| Compound | Symmetry | Case | Theory | Electron effective mass m* [m₀] |
|---|---|---|---|---|
| scandium gallium aluminum nitride ScGa4AlN6 | P3m1 | - | PBE | 0.21 |
| Ba4Zr3SnO12 | P4/mmm | +2% biaxial strain in the (001) plane, other dimensions held | PBEsol | 0.59 |
| beryllium zinc sulfide BeZnS2 | R3m | - | PBE+U | 0.41 |
| Si2CO6 | C2 | - | r2SCAN | 0.51 |